Computed values

crystal	symmetry	method	result
rhombohedral Sc2K2Se3S	R3m	r2SCAN+rVV10	effective mass of the large electron polaron 1.044 m_0; electron Fröhlich coupling constant α 1.74; large-polaron binding energy Ep (electrons) 62.7 meV; Fröhlich hole–LO-phonon coupling constant α 1.70; binding energy of the large hole polaron 59.8 meV; mode-averaged longitudinal polar-optical phonon energy 35 meV
2H-CdI2	-	r2SCAN+rVV10, with polar phonons by Feynman's polaron	effective mass of the large electron polaron 0.794 m_0